First-principles data

Crystal  Functional  Remark  Undoped Seebeck coefficient (a, 300 K) [μV/K]  Undoped Seebeck coefficient (a, 600 K) [μV/K]  Undoped Seebeck coefficient (a, 900 K) [μV/K]  Undoped Seebeck coefficient (b, 300 K) [μV/K]  Undoped Seebeck coefficient (b, 600 K) [μV/K]  Undoped Seebeck coefficient (b, 900 K) [μV/K]
MnP-type rhodium silicide  r2SCAN + SOC  The undoped crystal's own electrons and holes change the coefficient by 10 μV/K or more up to 10²¹ per cm³ at 300 K, up to 10²¹ at 600 K and up to 10²¹ at 900 K, and the second set's often at heavier doping and lower temperature too. Those values, of which some even have their sign reversed, hang on the overlap, and on giving electrons and holes the same relaxation time. HSE06 gives these bands no gap  8  23  29  -33  -45  -48